DFT results

NbOS, freestanding sheet by DFT-PBE (remark: doubtful: it includes the strain energy of another functional's geometry) → formation energy from the elements -1.6 eV/atom
BiSbSeTe2, freestanding sheet, bilayer, 0° twist, Te atop Sb by PBEsol+D3 (remark: doubtful) → E_vac − E_VBM 5.0 eV